First-principles data

Co8 Sc3 Ti1 in R3m by DFT (r2SCAN) -> mean Bader atomic volume of scandium 10.5 Å^3, mean Bader atomic volume of titanium 11.1 Å^3, mean Bader atomic volume of cobalt 14.7 Å^3
KErP4O12 in P21 by DFT (r2SCAN) -> mean Bader atomic volume of potassium 19.6 Å^3, mean Bader atomic volume of erbium 12.3 Å^3, mean Bader atomic volume of phosphorus 2.9 Å^3, mean Bader atomic volume of oxygen 15.7 Å^3
BaMgZnV2O8 in Iba2 by DFT (r2SCAN) -> mean Bader atomic volume of barium 22.7 Å^3, mean Bader atomic volume of magnesium 4.7 Å^3, mean Bader atomic volume of zinc 8.6 Å^3, mean Bader atomic volume of vanadium 7.4 Å^3, mean Bader atomic volume of oxygen 14.0 Å^3
Co2 Ga1 Sc5 in I4/mcm by DFT (r2SCAN) -> mean Bader atomic volume of scandium 13.3 Å^3, mean Bader atomic volume of cobalt 25.2 Å^3, mean Bader atomic volume of gallium 33.8 Å^3
In1 Pt3 Sn4 Sr2 in P-4m2 by DFT (r2SCAN) -> mean Bader atomic volume of strontium 19.6 Å^3, mean Bader atomic volume of platinum 28.5 Å^3, mean Bader atomic volume of indium 23.0 Å^3, mean Bader atomic volume of tin 23.3 Å^3
Fe2 Ga1 N1 Ni1 in P4/mmm by DFT (r2SCAN) -> mean Bader atomic volume of iron 10.6 Å^3, mean Bader atomic volume of nickel 10.9 Å^3, mean Bader atomic volume of gallium 14.3 Å^3, mean Bader atomic volume of nitrogen 8.1 Å^3
Ca2ScWO6 in P21/c by r²SCAN+U -> mean Bader atomic volume of calcium 11.6 Å^3, mean Bader atomic volume of scandium 8.2 Å^3, mean Bader atomic volume of tungsten 9.5 Å^3, mean Bader atomic volume of oxygen 13.4 Å^3
Ag4 Ca2 La1 Sr1 in R-3m by DFT (r2SCAN) -> mean Bader atomic volume of strontium 20.4 Å^3, mean Bader atomic volume of calcium 15.7 Å^3, mean Bader atomic volume of lanthanum 24.9 Å^3, mean Bader atomic volume of silver 34.5 Å^3
B4 Nb1 Ta2 Ti1 in Pmm2 by DFT (r2SCAN) -> mean Bader atomic volume of titanium 9.1 Å^3, mean Bader atomic volume of tantalum 13.6 Å^3, mean Bader atomic volume of niobium 12.7 Å^3, mean Bader atomic volume of boron 9.9 Å^3
Fe1 Mn1 Nb6 in I4/mmm by DFT (r2SCAN) -> mean Bader atomic volume of niobium 17.0 Å^3, mean Bader atomic volume of manganese 15.2 Å^3, mean Bader atomic volume of iron 15.9 Å^3
Al3 Ca2 Pt4 Si1 in P-4m2 by DFT (r2SCAN) -> mean Bader atomic volume of calcium 13.2 Å^3, mean Bader atomic volume of platinum 30.1 Å^3, mean Bader atomic volume of aluminum 7.0 Å^3, mean Bader atomic volume of silicon 13.9 Å^3
As1 Se1 Sn2 in I4₁/amd by r²SCAN+rVV10 -> mean Bader atomic volume of tin 22.5 Å^3, mean Bader atomic volume of arsenic 26.5 Å^3, mean Bader atomic volume of selenium 28.5 Å^3
La2 Sb3 Y1 in P-3m1 by r²SCAN+rVV10 -> mean Bader atomic volume of lanthanum 24.2 Å^3, mean Bader atomic volume of yttrium 17.4 Å^3, mean Bader atomic volume of antimony 44.1 Å^3
Cu4 Ni15 Zn1 in P4/mmm by DFT (r2SCAN) -> mean Bader atomic volume of nickel 10.9 Å^3, mean Bader atomic volume of copper 10.5 Å^3, mean Bader atomic volume of zinc 10.4 Å^3
Ca1 La6 Rh4 in P1 by DFT (r2SCAN) -> mean Bader atomic volume of calcium 16.3 Å^3, mean Bader atomic volume of lanthanum 28.2 Å^3, mean Bader atomic volume of rhodium 31.5 Å^3
C5 Nb5 Sc1 in C2/m by DFT (r2SCAN) -> mean Bader atomic volume of scandium 8.4 Å^3, mean Bader atomic volume of niobium 13.1 Å^3, mean Bader atomic volume of carbon 12.2 Å^3